Calculations on Cu2NiSiS3Te (Cm, monoclinic) with DFT (PBEsol) yield a net spin moment of 0.1 μ_B/atom.
With rSCAN, we obtain for Ti2CoRuPt2Al2 (C222) (remark: doubtful: it includes the strain energy of another functional's geometry) a formation energy of -0.9 eV/atom.
Calculations on ordered Ti4FeZn0.5Cd0.5 (I4/mmm, tetragonal) (-0.75% strain applied along the [001] axis) with PET-OMat-S (machine-learned potential) yield a volume of 16 Å³/atom.
With HISS, we obtain for ZrPb2S5Se (P3m1) (on the lattice of ZrSn2S5Se) a computed direct band gap of 1.119 eV.
With PET-MAD-S 1.6 (machine-learned potential), we obtain for ScTiN2 (R-3m, rhombohedral) (remark: without LO-TO splitting) a top zone-centre optical mode of 621 cm^-1.
With r2SCAN50, we obtain for Pb2Zn3S2Se3 (R3m) a computed band gap of 3.3 eV.
With r2SCANh, we obtain for CdAl2GeN4 (I-42m, tetragonal) a computed band gap of 3.3 eV.
Calculations on K2Li2SnTe4 (Fmm2) (+2.4% biaxial strain in the (001) plane) with MACE-MPA-0+D3(BJ) (machine-learned potential) yield a volume of 32 Å³/atom.